First-principles data

Mg6Sn5Bi [C2/m, no. 12], neutral tin interstitial, 24-atom cell
functional: DFT-HSE06
density of states N(E) averaged over approximately E_F ± 0.4 eV: 0.347 states/eV per atom

Hf6NiSi2 [P-62m, no. 189]
functional: DFT-HSE06
density of states N(E) averaged over approximately E_F ± 0.4 eV: 0.591 states/eV per atom

Nb6FeSn2 [P31m, no. 157]
functional: r2SCAN+SOC
density of states N(E) averaged over approximately E_F ± 0.4 eV: 0.710 states/eV per atom

LaAuSi [P63/mmc, no. 194]
functional: HSE03
density of states N(E) averaged over approximately E_F ± 0.4 eV: 0.436 states/eV per atom

CaIrFeGe2 [I-4m2], Zn substituting for Fe, 1 in 5
functional: r2SCAN+rVV10
density of states N(E) averaged over approximately E_F ± 0.4 eV: 0.512 states/eV per atom
near-E_F spin polarization: -7.88 %
net spin magnetic moment per cell: 10.9 μ_B
highest spin moment of any atom: 2.787 μ_B

Ti2WMoC3 [P1, no. 1], hafnium dopant on a titanium site (site 2 of 2), 1 in 8
functional: DFT-PBEsol
density of states N(E) averaged over approximately E_F ± 0.4 eV: 0.357 states/eV per atom

Ca2Zn4Ga3Si [P-4m2, no. 115]
functional: BEEF-vdW
remark: doubtful
density of states N(E) averaged over approximately E_F ± 0.4 eV: 0.308 states/eV per atom

Ca2AgAl7 [P4mm, no. 99]
functional: DFT (LDA)
density of states N(E) averaged over approximately E_F ± 0.4 eV: 0.271 states/eV per atom

La2Cu3Pd3Ni4 [Cmmm, no. 65]
functional: vdW-DF-C09
density of states N(E) averaged over approximately E_F ± 0.4 eV: 0.817 states/eV per atom

La2Ni3IrGe4 [P4mm, no. 99], neutral iridium antisite on the nickel site (5-fold site), 30-atom cell
functional: DFT-r2SCAN
density of states N(E) averaged over approximately E_F ± 0.4 eV: 0.634 states/eV per atom

BaMgGa [P4/nmm], Ag substituting for Mg, 1 in 8
functional: DFT-PBEsol
density of states N(E) averaged over approximately E_F ± 0.4 eV: 0.758 states/eV per atom

Ba2Bi [I4/mmm, no. 139]
functional: BEEF-vdW
density of states N(E) averaged over approximately E_F ± 0.4 eV: 0.594 states/eV per atom